First-principles data

Q: What does GGA-PBEsol give for a Sc_{Ti} center in NbTa4TiC6 in Pmm2 (1/4 substitution)?
A: The near-Fermi-level density of states (DOS, window half-width ≈ 0.4 eV) is 0.312 states/eV per atom.

Task: estimate the PET-MAD-S 1.6 (machine-learned potential) result for Sr4PSbICl in P2/m (remark: doubtful: the cell and its end members may not have kept one structure).
Answer: energy relative to the composition-weighted average of Sr4PSbI2 and Sr4PSbCl2 in their P2/m forms 30.13 meV per atom

Task: estimate the r²SCAN result for Sb substituting for S in Be2SSe in I-42d (1 in 8).
Answer: energy of substitution 4.17 eV

Task: estimate the GGA-PBEsol result for the (11-20) surface of BaMnPtO6 in P312 (7.7 Å film) (remark: doubtful).
Answer: vacuum work function 5.67 eV

Q: What does HSE give for the (100) surface of BaPdSi3 in I4mm (4.4 Å film)?
A: The vacuum work function is 3.42 eV.

Q: What does HSE give for Ge4RuP4 in P1?
A: The calculated band gap E_g is 1.97 eV.

Q: What does r²SCAN give for Cr substituting for Mn (14-fold site) in YMn8Fe4 in Immm (1 in 16) (remark: doubtful)?
A: The near-Fermi-level density of states (DOS, window half-width ≈ 0.4 eV) is 0.799 states/eV per atom, the spin polarization near the Fermi level is -25.19 %, the total magnetic moment per cell is 42.64 μB and the maximum local spin moment is 3.916 μB.

Task: estimate the r²SCAN result for Ta3Sr2NaO9 in P-3m1.
Answer: near-Fermi-level density of states (DOS, window half-width ≈ 0.4 eV) 0.192 states/eV per atom

Q: What does r²SCAN give for the (100) surface of LaPd5Al2 in I4/mmm (10.4 Å film)?
A: The near-Fermi-level density of states (DOS, window half-width ≈ 0.2 eV) is 0.411 states/eV per atom.

Q: What does r2SCAN+rVV10 give for Mg2Ca6O in Fm-3m?
A: The near-Fermi-level density of states (DOS, window half-width ≈ 0.4 eV) is 0.743 states/eV per atom.

Task: estimate the rev-vdW-DF2 result for InRh3 in I4/mmm (remark: doubtful: it includes the strain energy of another functional's geometry).
Answer: formation energy -0.14 eV per atom

Task: estimate the DFT-LDA result for a vanadium-on-bismuth substitution (3-fold site) in laitakarite (Bi4Se3) in R-3m (1/16 substitution) (remark: doubtful: it includes the strain energy of another functional's geometry).
Answer: energy of substitution 2.53 eV

Q: What does HSE give for NaAcPo2 in R-3m?
A: The calculated E_g (direct) is 2.312 eV.

Q: What does GFN1-xTB (tight binding) give for MgGa5O8 in F-43m?
A: The Voigt–Reuss–Hill shear modulus is 40.49 GPa, the Hill Young's modulus E_H is 108.4 GPa, the C11 is 152.2 GPa, the C12 is 92.15 GPa, the C44 is 49.45 GPa and the Hill-averaged Poisson ratio is 0.339.

Task: estimate the HSE result for the (100) surface of YbFe4Ge2 in P42/mnm (3.5 Å film).
Answer: calculated band gap E_g 0.00 eV

Task: estimate the HSE06+D3(BJ) result for a sheet of CrTe2I in C2/m (1 layer).
Answer: electron affinity (EA) 4.27 eV

Q: What does r²SCAN give for Zn substituting for Pd in CaMgPd2Si2 in P-3m1 (1 in 18)?
A: The cell parameter a is 4.250 angstrom, the lattice parameter c is 6.968 angstrom, the average bond length at the dopant site (7 nearest neighbors) is 2.709 angstrom and the atomic volume change ΔΩ/Ω_0 is -0.032 %.

Task: estimate the r²SCAN result for OsCrTlO6 in P312.
Answer: magnetic moment 0.34 μ_B/atom

Task: estimate the GGA-PBEsol result for Al4Co2Mn in R-3m.
Answer: near-Fermi-level density of states (DOS, window half-width ≈ 0.4 eV) 0.493 states/eV per atom and maximum local spin moment 2.654 μB

Q: What does GGA-PBEsol give for a MgSrGe3(001) slab in Cmcm (6.1 Å slab)?
A: The vacuum work function is 4.00 eV.

Task: estimate the HISS+SOC result for an Al3ZnRu2(101) slab in P4/mmm (8.7 Å slab).
Answer: near-Fermi-level density of states (DOS, window half-width ≈ 0.2 eV) 0.278 states/eV per atom

Task: estimate the WC result for GaMg8 in I4/mmm (remark: doubtful: it includes the strain energy of another functional's geometry).
Answer: formation energy -0.03 eV per atom

Task: estimate the SevenNet-0 (machine-learned potential) result for a RuTaLiSi(110) slab in F-43m (14.8 Å slab).
Answer: surface energy σ 1.04 J/m2

Q: What does HSE give for P2-NaCoO2 in P63/mmc?
A: The crystal density is 5.085 g cm⁻³, the mean nearest-neighbour distance is 2.024 angstrom and the mean bond length at the Na site for 2-fold coordination is 2.326 angstrom.